Calculated properties

At the optB88-vdW//rev-vdW-DF2 level, MoBr* dissociation into Mo* and Br* on O-precovered, Si-terminated tetragonal MoSi₂(112) (12.1 O/nm²) (A = 1.24 nm²) (remark: the same calculation in rev-vdW-DF2 missed its lab check on clean surfaces' barriers; the surface itself rearranges; the layer rearranges into a higher form than its reference, and a lower one may exist; the layer has a lower arrangement that the search missed; may include a further rebuilding of the surface) shows an activation energy (E_a) relative to the adsorbed reactant state of 0.20 eV.

At the transition-state theory on rev-vdW-DF2//r²SCAN+rVV10 level, the reaction Hf(OtBu)4 → C16H35HfO4* + H* (by C-H scission; Hf(OtBu)4 = tetrakis(tert-butoxo)hafnium) at a full inhibitor layer of trimethoxy(propyl)silane (bound by Si(nPr)(OMe)3 → SiC5H13O2* + CH2O* + ½ H2; 2.0 per nm²) on bare W(110) (1.48 nm² cell, gas at 10 Pa) (remark: not checked against measurements; an unconfirmed saddle; the inhibitors move aside, over an unknown barrier; with estimated vibrations) shows an E_a(from adsorbed state, 250 °C) in the Arrhenius rate law of 1.82 eV, a base-10 logarithm of the unimolecular rate constant from the adsorbed state in s⁻¹ at 250 °C of -7.8, a log10(k_−1/s⁻¹) for the reverse step at 250 °C of 6.5 and a log10 of the reaction probability per surface collision at 250 °C of -21.1.

According to r²SCAN-D4//ωB97X-D3(BJ), the loss of Cl⁻ from SbClBr on gas-phase electron attachment to leave neutral SbBr (remark: not checked against measurements) has a thermodynamic energy threshold E_thr at 0 K of -0.33 eV.

According to HSE06 on r²SCAN geometries, a Ga atom (neighbours O at 1.88, 1.90 and 1.92 Å; nearest metal Ga at 2.81 Å; 1.78 Å from the defect) with the most spin in its sphere at an O vacancy holding two H (charge +1; as H2; the missing O was bonded to 1 Ga and 2 Zn; nearest metals Ga at 1.8 Å, Zn at 2.6 Å, Zn at 2.8 Å, In at 3.1 Å and Ga at 3.7 Å) in amorphous InGaZnO4 of low density (4.75 g/cm³) (remark: not checked against measurements; a learned potential made the glass; the structure isn't a minimum in HSE06; this method's Ga and In couplings were 30 to 70% too small in two measured radicals; the isotropic part lacks core polarization; this form is never the stable one in HSE06) has an A_iso(⁶⁹Ga) of 3034 MHz, a smallest-magnitude ⁶⁹Ga A-tensor principal value of 2958 MHz, a gallium-69 principal hyperfine parameter A of intermediate magnitude of 2960 MHz and a ⁶⁹Ga hyperfine tensor eigenvalue of greatest magnitude of 3185 MHz.

According to HSE06-D3(BJ)//r²SCAN+rVV10, the etch step (*Ge)2(*GeH)SiF + HF(g) + H2O(g) → (*Ge)2SiF2 + *GeH2 + H2O(g) (HF breaking the Si-Ge dimer bond, with H2O as the proton's relay; Ge in place of three of the site's Si neighbours) on Si(100)-(2×1), with one H on each dimer atom (1.18 nm² cell) (remark: r2SCAN+rVV10 missed its lab check on barriers; a higher saddle may lie on the way; a lower path may exist; the saddle covers only a later part of the step) has an energy barrier from the adsorbed state of 0.94 eV and an E_TS relative to the separated reactants of 0.22 eV.

According to r²SCAN on HSE06 geometries, the (Al_Si–Ge_Si) defect complex in quartz (SiO₂) (space group P3₂21, #154) (charge 0, spin 1/2, about C1 symmetry, nucleus: O with 1 Si at 1.62 Å and 1 Ge at 1.71 Å, 2.82 Å from the atom with the most spin) (remark: HSE06, which gave the structure, may spread the hole too far) has a C_Q(¹⁷O) of -6.63 MHz and a ∫(ρ↑ − ρ↓) dV over the atom's Voronoi cell of 0.040 electrons.

At the r²SCAN level, an O atom (bonded to 1 In and 2 Ga; 3.27 Å from the defect) at an O vacancy holding one H (charge -1; as H on metal; the missing O was bonded to 3 Ga; nearest metals Ga at 1.6 Å, In at 1.8 Å, Ga at 2.1 Å, Ga at 3.1 Å and Ga at 3.4 Å) in amorphous In-Ga-O with In:Ga = 1:5 (remark: such values missed their lab check; a learned potential made the glass; metals trap two of the electrons, and in HSE06 such forms are almost never as stable as charge +1) shows a ¹⁷O NMR quadrupolar coupling parameter C_Q of 4.92 MHz and a η (EFG) of 0.70.

At the RPBE//r²SCAN+rVV10 level, the reaction InCl3(CH3CN)* + 3 H* (on O) → In vacancy holding 3 H + InCl3(CH3CN)(g) at a top In atom (originally bonded to 5 O) on bare (111) facet of bixbyite-structured In₂O₃ (cell area 1.78 nm²) (remark: not checked against measurements; a state may be metastable; the last uptake includes an O atom's return to its site) shows an E_des of the etch product of 0.82 eV.

At the r²SCAN level, Ga at the Σ5 (310)[001] symmetric tilt grain boundary in fcc Cu (one solute atom per 0.81 nm²) (remark: not checked against measurements) shows a segregation energy to the free surface, referenced to a substitutional solute in bulk Cu, without solute migration to another surface site after cleavage (negative favours segregation) of -0.46 eV.

At the transition-state theory on r²SCAN+rVV10 level, the reaction C4H10O3P* + H2O → BuPO3H2 + OH* at a full inhibitor layer of butylphosphonic acid (bound by BuPO3H2 + OH* → PC4H10O3* + H2O; 3.3 per nm²) on a-HfO₂ (6.7 OH/nm²) (cell footprint 1.19 nm², gas pressure set to 10 Pa) (remark: this method missed its lab check on layers' densities and losses; one patch of a glass that a learned potential made) shows an Arrhenius activation energy of the gaseous product's desorption step, 250 °C of 2.25 eV, a log10(ν_des / s⁻¹) of the gaseous product at 250 °C of 21.3 and a log10 of the desorption rate constant of the gaseous product in s⁻¹ at 250 °C of -0.3.

According to r²SCAN+rVV10, perovskite-phase SrTiO₃ with 2 lanthanum substituted for strontium and 1 strontium vacancy for every 4 formula units (lowest arrangement found, stress-free, space group Amm2, pseudocubic axes a ≤ b ≤ c) (remark: this method missed its lab check; the cell is polar, so this may be a frozen ferroelectric's response; omits the quantum motion that keeps real SrTiO3 non-polar) has a soft phonon frequency for polarization along a of 31 cm⁻¹, a b-axis soft-mode frequency of 75 cm⁻¹, a soft phonon frequency for polarization along c of 54 cm⁻¹, a soft-mode share of the a-axis lattice permittivity of 0.57, a soft-mode share of the b-axis lattice permittivity of 0.15 and a c-axis soft-mode contribution normalized to the c-axis ionic dielectric constant of 0.19.

At the LAK + Landauer transport level, the hcp Ru (112̄4)[11̄00] symmetrical tilt grain boundary containing H (interstitial solute, N/A = 1.55 nm⁻²) (remark: the same calculation in r2SCAN missed its lab check on pure metals' clean boundaries; may not be converged) shows an increase in resistance-area product over the clean boundary of -0.023 fΩ m², a specific resistance of 0.726 fΩ m², a mean reflection coefficient for electrons of 56.2 % and an area-normalized Landauer conductance of 0.7741 ×10¹⁵ S/m².

At the HSE06-D3//r²SCAN+rVV10 level, ZrCl4 adsorbed on bare wurtzite ZnO(10-10) (coverage 0.75 per nm², intact) (remark: not checked against measurements) shows an adsorption energy, negative when adsorption is favourable of -4.33 eV.

According to r²SCAN+rVV10, the Ruᵢ defect in 2H-MoSe₂ (space group P6₃/mmc, #194) (remark: this charge state isn't settled) has a Bader charge of the Ru atom in charge state +1 of 0.36 e and a Bader charge of the Ru atom in charge state 0 of 0.23 e.

According to RPA@PBEsol//r²SCAN+rVV10, PH3 adsorbed on β-Si3N4(0001) with 6.0 NH2 and 6.0 NH per nm² (coverage 0.67 per nm², intact) (remark: not checked against measurements) has an adsorption energy, negative when adsorption is favourable of -0.15 eV.

At the r²SCAN+rVV10 level, an F atom (bonded to C, and to Ti of the surface) of intact adsorbed CHF3 on clean C54-TiSi₂(001) slab (at a coverage of 0.64/nm²) (remark: the thin slab distorts; the surface is metastable, as it has a lower form) shows a F–C bond length of 1.39 Å, a bond length between adsorbate F and surface Ti of 2.28 Å and a height along the surface normal, measured from the adsorbate-free slab's topmost heavy atom of 2.3 Å.

At the transition-state theory on ωB97M-V//r²SCAN+rVV10 level, the reaction C10H23OSi* + H* → C10H24OSi at a full inhibitor layer of (dimethylamino)dimethyl(octyl)silane (bound by SiMe2(nOct)(NMe2) + H* → SiC10H23* + C2H7N; 2.7 per nm²) on a-Al₂O₃ (7.2 OH/nm²) (supercell area of 1.11 nm²) (remark: r2SCAN+rVV10 missed its lab check on layers' densities and losses; one patch of a glass that a learned potential made; the slab has a lower form) shows an Arrhenius activation energy of the gaseous product's desorption step, 250 °C of 1.80 eV and a log10 of the desorption rate constant of the gaseous product in s⁻¹ at 250 °C of 3.4.

At the HSE level, interstitial H near the interface of nitrided SiO2 on 4H-SiC(11-20) (3.8 Å into the 4H-SiC from interface 2, bonded to 1 C + 1 Si at charge +1, bonded to 3 Si at charge -1) (remark: one site in one model; this method missed its lab check; includes rebonding) shows a mass-weighted atomic displacement on charge capture or emission, ΔQ (+1/-1) of 3.1 amu^½ Å.

According to r²SCAN-D4//PBE0-D3(BJ), the gas-phase reaction Ta(NtBu)(OiPr)3 → Ta(NtBu)(OH)(OiPr)2 + propene (remark: not checked against measurements) has an enthalpy of activation, ΔH‡, at T = 298 K for one step of 230.5 kJ/mol.

At the PBE0-D3(BJ)//ωB97X-D3(BJ) level, bond scission in a free RuCl(NH₂) molecule to form RuCl and NH₂ (remark: not checked against measurements) shows a bond dissociation energy (BDE) at 0 K of 3.06 eV.

At the DD-r²SCAN level, Ti on Hf's site next to interstitial H in HfZrO4 (space group Pc) (an ordered alloy, in its lowest form at each charge) (remark: the supercell may bias an open shell's anisotropy; not checked against measurements) shows a lowest principal value of the force dipole tensor at defect charge q = 0 (positive when it dilates the crystal) of -3.6 eV, a median of the three elastic dipole tensor eigenvalues for the defect with charge 0 (positive when the crystal tends to expand) of -0.3 eV and a largest eigenvalue of the defect force-dipole tensor at charge 0 (positive when the defect expands the lattice) of 2.4 eV.

At the HSE06 on r²SCAN geometries level, an O vacancy holding one H (charge 0; as H on metal; the missing O was bonded to 2 Ga and 1 Zn; nearest metals Zn at 1.9 Å, Ga at 1.9 Å, Ga at 2.3 Å, Zn at 3.3 Å and Ga at 3.3 Å) in amorphous Ga-Zn oxide (Ga:Zn = 1:1) (remark: not checked against measurements; a learned potential made the glass; this form is never the stable one in HSE06) shows a root-mean-square width of the entire electron spin resonance spectrum arising from indium, gallium and hydrogen hyperfine interactions of 46.3 mT, a residual In, Ga and H hyperfine-induced ESR width without the dominant nucleus (SD of the full spectrum about its centre) of 21.1 mT and a spin-density participation ratio normalised to a cell of about 160 atoms of 0.047.

According to PBE0-D3(BJ)//ωB97X-D3(BJ), gaseous RhCp(CNMe) (name: (cyclopentadienyl)(methyl isocyanide)rhodium) (remark: the singlet is spin-contaminated, so the true gap may differ much; a ground state's spin is unsure) has a triplet-to-singlet electronic energy change of 0.06 eV.

According to LAK, the tantalum rhodium silicide TaRhSi (space group Pnma, #62) (r2SCAN-optimized geometry with lattice parameters b < a < c) has a ρ₀λ product along a (constant mean free path approximation) of 64.1 ×10⁻¹⁶ Ω m², a b-axis ρ₀λ figure of merit in the constant-mean-free-path approximation of 43.7 ×10⁻¹⁶ Ω m², a c-axis ρ₀λ figure of merit in the constant-mean-free-path approximation of 59.7 ×10⁻¹⁶ Ω m² and a product of bulk resistivity and electron mean free path ρ_0λ (constant λ, conductivity averaged over directions) of 54.3 ×10⁻¹⁶ Ω m².